First-principles data

Crystal  Space group  Functional  Tuned fraction of short-range exact exchange [%]  ⟨r²⟩ − ⟨r⟩² of the Wannier function used for tuning [Å²]
KTaCl6  I-4  an optimally tuned hybrid (PBE-based)  42.5  1.41
defect chalcopyrite CdGa<sub>2</sub>Te<sub>4</sub>  -  an optimally tuned hybrid (PBE-based)  30.2  3.43
orthorhombic LiAu<sub>2</sub>Cl<sub>3</sub>  C222<sub>1</sub>, no. 20  an optimally tuned hybrid (PBE-based)  38.1  2.39
zavaritskite (BiOF)  P4/nmm, no. 129  an optimally tuned hybrid (PBE-based)  18.8  2.33